First-principles data

Task: estimate the PET-OMat-S (machine-learned potential) result for GeHf3O8 [C2, monoclinic].
Answer: modulus of rigidity (Hill average) 15.81 GPa, VRH-averaged elastic modulus E 44.57 GPa, ν (Hill average) 0.409, isotropic aggregate VP 5.310 km s⁻¹, speed of sound (shear waves, polycrystal) 2.082 km s⁻¹ and Debye temperature from elastic constants 231.6 K

Q: What does PBE give for WC-type VN?
A: The average vF is 2.424 10⁵ m/s, the modulus of rigidity (Hill average) is 258.6 GPa, the VRH-averaged elastic modulus E is 616.1 GPa, the elastic stiffness constant C11 is 620.0 GPa, the elastic stiffness constant C12 is 187.2 GPa and the elastic stiffness constant C13 is 127.0 GPa.
Measurements on VN (Fm-3m) find a shear modulus of 159 GPa (isotropic average). Measurements on VN (cubic, Fm-3m) find a Young's modulus of 380 GPa (298 K).

Q: What does PBE give for NbMoV2O8 [Pmmm, orthorhombic] ((001) plane strained biaxially by -0.8%)?
A: The net magnetization is 0.32 μB/atom.

Task: estimate the rev-vdW-DF2 result for an atomically thin sheet of MgC12.
Answer: density of states within about 0.2 eV of the Fermi energy 0.068 states/eV per atom

Q: What does PBE give for BiInN2 [P4/mmm, tetragonal] (remark: without LO-TO splitting)?
A: The highest Γ-point phonon frequency is 267 cm⁻¹.

Q: What does PBE+D3 give for Na3HI2 [P4/mmm]?
A: The directional harmonic mean hole mass ⟨1/mh*⟩⁻¹ is 1.401 m₀.

Task: estimate the LDA result for Ta2MoReS8 [Cm] (remark: doubtful).
Answer: density of states within about 0.4 eV of the Fermi energy 0.243 states/eV per atom

Task: estimate the PBEsol result for an atomically thin sheet of GeO.
Answer: electron affinity 3.48 eV

Q: What does PBEsol give for MgZn5O6 [P3m1, trigonal] (+2% biaxial strain parallel to (0001), zero out-of-plane strain)?
A: The theoretical bandgap energy is 0.89 eV.

Task: estimate the PBE result for Ga3AlSb4 [R3m] (+2% uniaxial strain along [0001], other dimensions held).
Answer: theoretical bandgap energy 0.00 eV

Task: estimate the MACE-MPA-0 (machine-learned potential) result for Al4HfZrC5 [R3m, rhombohedral].
Answer: mean atomic volume 12.1 Å³/atom

Q: What does SevenNet-l3i5 (machine-learned potential) give for RuIr2Ni3Si3 [Amm2]?
A: The mean atomic volume is 12.4 Å³/atom.